Computed values

1. bixbyite indium(III) oxide (space group Ia-3), Mg_In–Ti_In complex, charge 0, on the In site with 6 O at 2.18 Å and the In site with 6 O at 2.13 to 2.23 Å, atom: Mg with 6 O at 2.10 to 2.35 Å, part of the defect: r2SCAN Mg Bader charge q (ground state) 1.70 e